## Tl3BiSe3 in R3m
DFT (LDA) results
hole mass (harmonic mean over directions): 0.228 m_e

## monoclinic Sr6Bi3IBr2 in #12, +4.5% biaxial strain in the (001) plane, other dimensions held
MACE-MPA-0 (machine-learned potential) results
lowest optical phonon at the zone centre (negative if imaginary): -26.70 cm⁻¹

## tetragonal MgSnO2 in #107, +1% biaxial strain in the (100) plane, other dimensions held
DFT (LDA) results
theoretical smallest direct gap: 2.010 eV

## Pt5Au in P4/mmm, -2.4% biaxial strain in the (001) plane
DFT (r2SCAN) results
density of states within about 0.2 eV of the Fermi level: 1.314 states/eV per atom
mean in-plane stress, positive in tension: -6.083 GPa